Calculated properties

Task: estimate the r2SCAN meta-GGA result for KSc2F7 (130) (space group Cmmm, orthorhombic).
Answer: specific surface energy 0.48 J m-2

Task: estimate the HSE06 hybrid DFT result for Hf3SnO8 (space group P2).
Answer: computed minimum direct band gap 5.63 eV